Computed values

Compound & Space group & Case & Functional & Result \\
\hline
Rb$_{2}$UWSb$_{2}$O$_{12}$ & P2 & - & r2SCAN & formation energy per atom -2.15 eV atom⁻¹ \\
Zn$_{2}$SbAs & P2$_{1}$2$_{1}$2$_{1}$ & temperature: 300 & r²SCAN+rVV10 & maximum directional lattice thermal conductivity at room temperature from the Boltzmann transport equation with r2SCAN 2.30 W/(m·K); r2SCAN-BTE orientationally averaged lattice thermal conductivity at room temperature in the isotopically pure limit 2.15 W/(m·K); four-phonon contribution to the total scattering rate of heat-carrying phonons at room temperature (BTE, r2SCAN) 8.0 %; phonon mean free path at 50% cumulative lattice thermal conductivity at room temperature (BTE, r2SCAN) 75.9 nm; lattice contribution to the thermal conductivity along a at room temperature (Boltzmann transport, r2SCAN functional) 1.95 W/(m·K); lattice thermal conductivity along the b axis at room temperature (BTE, r2SCAN) 2.30 W/(m·K) \\
HfVSi & P4/nmm & - & r2SCAN & square root of the Fermi-surface average of v_F² 4.86 10⁵ m/s; ω$_{p}$,a 4.23 eV; b-axis plasma frequency 4.23 eV; Drude plasma frequency for E ∥ c 2.83 eV \\
LiWN$_{2}$ & P6$_{3}$/mmc & - & rev-vdW-DF2 & net spin moment 0.00 μ_B/atom \\
ZnAlAsS & R3m & temperature: 300, grain: 20 & Boltzmann equation in r²SCAN & average lattice thermal conductivity at room temperature from the Boltzmann transport equation with r2SCAN 17.29 W/(m·K); lattice thermal conductivity along the least conductive direction at room temperature (BTE, r2SCAN) 17.27 W/(m·K); κ$_{ph}$ anisotropy ratio (max/min, 300 K, r2SCAN-BTE) 1.00; mean fractional phonon linewidth at room temperature from r²SCAN Boltzmann transport calculations 1.00 %; ratio of coherence conductivity κ$_{c}$ to total lattice thermal conductivity κ$_{L}$ at room temperature (BTE with the r2SCAN functional) 0.51 %; r²SCAN κ$_{l}$,avg at room temperature and grain size d = 20 nm 3.8 W/(m·K) \\
Mn$_{4}$Co$_{4}$GeSi$_{3}$ & Pm & - & r2SCAN & formation energy per atom -0.40 eV atom⁻¹ \\
CdSb2Se2S2 & R-3m & gap: own, wavelength: 365, period: 100, width: 30, height: 150 & r²SCAN+D4, with independent particles & real part of the film's complex refractive index at 365 nm 3.81; k$_{film}$(365 nm) 2.93 \\
Fe$_{3}$Rh$_{3}$Pt$_{2}$ & P4/mmm & - & r2SCAN & cell volume per atom 13.7 Å^3/atom \\
Be2GeO4 & Pnnm & - & r2SCAN & G-modulus 143 GPa; Young's modulus 353 GPa \\
PbNiO3 & R-3 & - & r²SCAN+U & density 8.68 g/cc; energy relative to the most stable decomposition products 44 meV/atom \\
NOF & P2$_{1}$2$_{1}$2$_{1}$ & - & HSE06+D3 & calculated VBM–CBM gap 5.32 eV \\
(116)-oriented BeSiSb$_{2}$ surface & I-42d & - & r²SCAN+rVV10 & surface energy 0.94 J m-2 \\
LiBa$_{2}$GaP$_{2}$Se & I-4m2 & - & r2SCAN & density 4.84 g/cc; energy relative to the most stable decomposition products 53 meV/atom; crystal binding energy relative to isolated atoms 3.86 eV atom⁻¹ \\
Be$_{2}$PdO$_{3}$ & P4$_{2}$/mmc & - & r2SCAN & density 5.56 g/cc; energy relative to the most stable decomposition products 82 meV/atom; crystal binding energy relative to isolated atoms 5.47 eV atom⁻¹ \\
TlBi$_{3}$ & Pm-3m & - & r²SCAN+rVV10 & net spin moment 0.00 μ_B/atom \\
(101)-oriented CdZnAs$_{4}$ surface & Cc & - & r2SCAN & surface energy 0.53 J m-2 \\